Calculated properties

Calculations on a single Co adatom on one layer of pseudomorphic Cu on Ru(0001) with r2SCAN+rVV10 (remark: not checked against measurements; the added element's arrangement is assumed) yield an activation energy for adatom hopping along the easiest direction of 0.073 eV. With r2SCAN+rVV10, we obtain for an isolated Ru adatom on Cu(110) under 1.5% biaxial tensile strain (remark: not checked against measurements; the adatom is metastable, as it's lower once it enters or rearranges the surface) an activation energy for adatom hopping along the easiest direction of 0.473 eV, a second-lowest directional hopping barrier for surface diffusion of 1.854 eV and an activation energy for adatom exchange with a surface atom of 0.439 eV. With DFT-PBEsol, we obtain for an isolated Cu adatom on W(110) whose top layer contains Ge at a fraction of 1/4 (remark: not checked against measurements; the added element's arrangement is assumed) an activation energy for adatom hopping along the easiest direction of 0.608 eV and an activation energy for adatom exchange with a surface atom of 0.446 eV.